Calculated properties

crystal; case; method; remark; isotropic Sn-119 hyperfine coupling of the atom with the most spin (charge state 0) [MHz]
interstitial H near the interface of amorphous Al2O3 on SnO(001); 5.3 Å into the SnO from interface 2, bonded to 1 O at charge +1, bonded to 2 Sn at charge -1; HSE06+D3(BJ); "one site in one model; this method missed its lab check"; -4895.0